First-principles data

| Formula | Space group | Method | Magnetic moment per atom [μB/atom] |
|---|---|---|---|
| SrNi5Ge3 | Cmcm | r²SCAN | 0.0 |
| La$_3$CdAlS$_7$ | No. 173 | r2SCANh | 0.0 |
| Rb$_3$Th$_2$Cl$_9$ | No. 167 | r2SCAN+rVV10 | 0.0 |
| TaVMoOs | P4/nmm | r²SCAN | 0.0 |